Calculated properties

formula, system, functional, remark, result
amorphous InGaZnO4 with a low mass density of 5.24 g cm⁻³, "O atom (neighbours Ga at 1.84 Å (which has 4 O), Zn at 1.85 Å (3 O), Zn at 1.90 Å (3 O); 2.82 Å from the defect) at an O vacancy (charge 0; the missing O was bonded to 1 In and 3 Zn; nearest metals Zn at 1.8 Å, In at 1.9 Å, Zn at 2.3 Å and Zn at 2.7 Å), broadened by 1 eV, energy scale aligned to the experimental peak of ZnO", r²SCAN with a full core hole, not checked against measurements; a learned potential made the glass, peak cross-section of the O K-edge absorption (1st of 4 peaks) 1.10 Mb; peak cross-section of the O K-edge absorption (2nd of 4 peaks) 0.54 Mb; peak cross-section of the O K-edge absorption (3rd of 4 peaks) 0.53 Mb; peak cross-section of the O K-edge absorption (4th of 4 peaks) 0.40 Mb
"In-Ga-Zn oxide (amorphous, 2:3:1 metal atomic ratio)", "O atom (neighbours In at 2.05 Å (which has 4 O), In at 2.08 Å (5 O), In at 2.11 Å (5 O)), quenched sample no. 7, free of defects, convolved with a 1 eV broadening function, energies calibrated on the observed peak of ZnO", r²SCAN with half a core hole, not checked against measurements; a learned potential made the glass, peak cross-section of the O K-edge absorption (1st of 3 peaks) 0.85 Mb; peak cross-section of the O K-edge absorption (2nd of 3 peaks) 1.07 Mb; peak cross-section of the O K-edge absorption (3rd of 3 peaks) 1.16 Mb